Computed values

rhombohedral NaScS2 (R-3m), (11-20) face, 3.7 Å thick film; HSE06; surface energy 0.6 J m⁻²
orthorhombic Pt2Cu (Pnma), (001) face, 12.2 Å thick film; GGA-PBEsol; surface energy 2.0 J m⁻²
V2PdAgS4 (P-3m1), (11-20) surface, 7.8 Å film; r²SCAN (remark: doubtful); surface energy 1.0 J m⁻²
pyrite-type iron ditelluride (Pa-3), (001) face, 6.2 Å thick film; r²SCAN; surface energy 0.7 J m⁻²
AuGaSe2 (I-42m), (101) surface, 10.3 Å film; HISS (remark: doubtful: it includes the strain energy of another functional's geometry); surface energy 0.3 J m⁻²
Hf3N2 (R-3c), (10-11) surface, 4.6 Å film; MS-PBEl (remark: doubtful: it includes the strain energy of another functional's geometry); surface energy 2.2 J m⁻²
monoclinic ordered Hg0.4Zn0.6Se0.6Te0.4 (Cm), (010) face, 4.2 Å thick film; GGA-PBEsol; surface energy 0.2 J m⁻²
trigonal Al2GaB3N6 (P31m), (10-10) face, 4.3 Å thick film; GGA-PBEsol; surface energy 1.6 J m⁻²